DFT results

W$_2$MoSi$_6$ [C222, #21], ε$_{biax}$ = +0.5% in the (001) plane by DFT-r2SCAN -> energy relative to the unstrained cell 0.917 meV/atom, mean in-plane stress, positive in tension 2.176 GPa
Sc$_2$InGaO$_6$ [Cm, #8], ε$_{biax}$ = +1.2% in the (001) plane by DFT-PBEsol -> lattice constant a 11.52 Å, lattice constant b 3.189 Å, lattice constant c 6.789 Å, density 5.142 g/cm³, mean distance to the nearest neighbour 2.002 Å, shortest distance from Ga to its first shell of neighbours 1.893 Å
TaVCSi [R3m, #160] by DFT-PBEsol -> calculated band gap 0.00 eV
Pt$_3$PdGeSi$_3$ [Pm, #6], ε$_{biax}$ = +1.5% in the (010) plane by DFT-PBE -> longest distance from Ge to its first shell of neighbours 2.947 Å, strain normal to the (010) plane -1.738 %
sodium orthostannate [P$\bar{1}$, #2], -4.5% uniaxial deformation along [001] by HSE06@PBE -> calculated smallest direct gap 3.774 eV
TiSi$_2$O$_6$ [C222, #21] by DFT-PBE (remark: doubtful) -> electron effective mass 3.20 m_e
ordered HfS$_{0.4}$Se$_{1.6}$ [P$\bar{3}$m1, #164], ε$_{biax}$ = +1.5% in the (0001) plane by PBE+D3(BJ) -> energy relative to the unstrained cell 4.627 meV/atom, mean in-plane stress, positive in tension 2.095 GPa
WSe3 [P4/ncc] by DFT-PBE (remark: doubtful: it includes the strain energy of another functional's geometry) -> formation energy -0.07 eV/atom
gupeiite (triiron silicide) by RPBE -> magnetic moment 1.31 μB/atom [observed: saturation moment per atom 1.15 μB (D0_3, polycrystal, 300 K, MPMS magnetometry)]
ordered Al$_{0.75}$Ga$_{0.25}$P [Cm, #8], uniaxial [010] strain of +3.6%, laterally clamped by DFT (LDA) -> calculated band gap 1.28 eV
La$_2$MgSnO$_6$ [P4/mmm, #123] by MACE-MPA-0 (machine-learned potential) -> volume 13.0 Å³/atom
SiSH$_2$ [P4/mmm, #123] by PET-OMAD-S (machine-learned potential) (remark: without LO-TO splitting) -> highest zone-center phonon 1343 cm-1